Simulation summary

crystal & space group & system & theory & remark & volume [Å³/atom] \\
\hline
Nb$_{2}$VN$_{3}$ (niobium vanadium nitride) & R32 & +2.4% uniaxial strain parallel to [1-100] & PET-MAD-S 1.6 (machine-learned potential) & - & 10.4 \\
Ru2AgCu5 & P3m1 & -1.5% uniaxial strain along [0001] & LAK & - & 13.6 \\
LiHTe & Pmc2$_{1}$ & biaxial ε$_{∥}$ = +2.25%, (100) plane & rev-vdW-DF2 & - & 23.4 \\
TiSiO4 & Cmmm & - & HSE06 & - & 9.0 \\
FePbSi (iron lead silicide) & Ima2 & - & PBEsol & not the ground state & 16.3 \\
Ag$_{5}$Cd$_{2}$ intermetallic & P-1 & - & PET-MAD-S 1.6 (machine-learned potential) & - & 18.3 \\
FeSi (iron silicide) & P2$_{1}$/c & +0.8% uniaxial strain parallel to [100] & r²SCAN & - & 10.9 \\
WPd$_{2}$Au intermetallic & R-3m & - & r²SCAN & - & 15.7 \\